Computed values

r2SCAN+rVV10//rev-vdW-DF2 run on CH3CH(CH3)O adlayer on the Si-terminated C49-TiSi2(021) surface (a < c < b), 1.36 nm² cell (remark: not checked against measurements; a forced packing, past saturation; lies above a mixture of thinner and denser layers in rev-vdW-DF2) finished: mean formation energy per adsorbate at 6.6 per nm², referenced to CH4(g), H2O(g) and H2(g) = 1.84 eV
RPBE//rev-vdW-DF2 run on an adlayer of OH on Si-terminated ZrSi2(021) (axes c < a < b), 0.92 nm² cell (remark: not checked against measurements) finished: average formation energy per adsorbate with respect to H2O and H2 gases, 1.1 adsorbates/nm² = -1.03 eV, average formation energy per adsorbate with respect to H2O and H2 gases, 4.4 adsorbates/nm² = -0.82 eV
optB88-vdW//rev-vdW-DF2 run on an adlayer of CN on Ru/Si-terminated CsCl-type RuSi(110), 0.97 nm² cell (remark: not checked against measurements) finished: mean formation energy per adsorbate at 1.0 per nm², referenced to CH4(g), NH3(g) and H2(g) = 2.54 eV, mean formation energy per adsorbate at 3.1 per nm², referenced to CH4(g), NH3(g) and H2(g) = 2.60 eV, mean formation energy per adsorbate at 4.1 per nm², referenced to CH4(g), NH3(g) and H2(g) = 2.61 eV
rev-vdW-DF2 run on C5H4CH3(ads) layer on the Ir(111) slab, 1.61 nm² cell (remark: not checked against measurements) finished: average formation energy per adsorbate with respect to CH4 and H2 gases, 0.6 adsorbates/nm² = 4.04 eV, average formation energy per adsorbate with respect to CH4 and H2 gases, 1.2 adsorbates/nm² = 4.15 eV, average formation energy per adsorbate with respect to CH4 and H2 gases, 1.9 adsorbates/nm² = 4.23 eV, average formation energy per adsorbate with respect to CH4 and H2 gases, 2.5 adsorbates/nm² = 4.32 eV, average formation energy per adsorbate with respect to CH4 and H2 gases, 3.1 adsorbates/nm² = 4.93 eV
RPBE//rev-vdW-DF2 run on an adlayer of CN on Si-terminated tetragonal WSi2(112), 1.24 nm² cell (remark: not checked against measurements; the surface itself rearranges; at best metastable in rev-vdW-DF2; may be far too high, as forms that rebuild the surface were set aside) finished: mean formation energy per adsorbate at 14.5 per nm², referenced to CH4(g), NH3(g) and H2(g) = 3.50 eV
rev-vdW-DF2 run on NH2/Ru(10-15), 1.35 nm² cell finished: average formation energy per adsorbate with respect to NH3 and H2 gases, 0.7 adsorbates/nm² = -1.28 eV, average formation energy per adsorbate with respect to NH3 and H2 gases, 3.0 adsorbates/nm² = -1.24 eV, average formation energy per adsorbate with respect to NH3 and H2 gases, 5.9 adsorbates/nm² = -0.96 eV, average formation energy per adsorbate with respect to NH3 and H2 gases, 8.9 adsorbates/nm² = -0.75 eV, average formation energy per adsorbate with respect to NH3 and H2 gases, 10.3 adsorbates/nm² = -0.62 eV, average formation energy per adsorbate with respect to NH3 and H2 gases, 11.8 adsorbates/nm² = -0.47 eV
optB88-vdW//rev-vdW-DF2 run on (CH3)3CN adlayer on the Al-terminated Al3Ta(110) surface, 1.86 nm² cell (remark: not checked against measurements) finished: mean formation energy per adsorbate at 0.5 per nm², referenced to CH4(g), NH3(g) and H2(g) = 1.38 eV, mean formation energy per adsorbate at 1.1 per nm², referenced to CH4(g), NH3(g) and H2(g) = 1.35 eV, mean formation energy per adsorbate at 1.6 per nm², referenced to CH4(g), NH3(g) and H2(g) = 1.42 eV, mean formation energy per adsorbate at 2.2 per nm², referenced to CH4(g), NH3(g) and H2(g) = 1.46 eV, mean formation energy per adsorbate at 2.7 per nm², referenced to CH4(g), NH3(g) and H2(g) = 1.51 eV, mean formation energy per adsorbate at 3.2 per nm², referenced to CH4(g), NH3(g) and H2(g) = 1.66 eV
r2SCAN+rVV10//rev-vdW-DF2 run on NH/Mo(111), 1.2 nm² cell (remark: the surface itself rearranges; at best metastable in rev-vdW-DF2) finished: average formation energy per adsorbate with respect to NH3 and H2 gases, 15.0 adsorbates/nm² = -0.43 eV